DFT results

Crystal  Space group  Method  Shear modulus [GPa]  Young's modulus [GPa]  expt.
WPt4  I4/m, tetragonal  r2SCAN meta-GGA  114  303  -
CaZr2N3  P-3m1  r2SCAN meta-GGA  147  355  -
LaPtGa2  Cmcm, orthorhombic  r2SCAN meta-GGA  36  96  -
rock-salt indium arsenide  -  r2SCAN meta-GGA  33  86  InAs (F-43m): shear modulus = 28 GPa, Young's modulus = 74 GPa
Fe8AuAl  P4/mmm, tetragonal  r2SCAN meta-GGA  52  141  -
Ti4NiAg5  P4/mmm, tetragonal  r2SCAN meta-GGA  46  122  -
Y3ScO6  R-3, rhombohedral  r2SCAN meta-GGA  68  179  -
Nb3GaSi5  C2  r2SCAN meta-GGA  140  333  -
RbMo2O6  Cmmm, orthorhombic  r2SCAN meta-GGA  48  124  -
Mg4W3O12(O2)  C2/c, monoclinic  r²SCAN+U  53  138  -
BaZr4N6  P2/m, monoclinic  r2SCAN meta-GGA  74  189  -
silver metaphosphate  C2/c, monoclinic  r2SCAN meta-GGA  15  41  -